DFT results

Within ωB97M-V//ωB97X-D3(BJ), the gas-phase dissociation ZrCpBr3 → ZrBr3 + Cp (remark: not checked against measurements) is found to have a bond cleavage energy at 0 K of 4.25 eV. the gas-phase reaction SnHI3 → SnHI2 + I was studied in PBE0-D3(BJ), where its bond-breaking enthalpy at 298 K equals 237.8 kJ mol⁻¹ and its molar reaction entropy Δ_rS_m at 298 K and 1 bar equals 147 J/(mol K).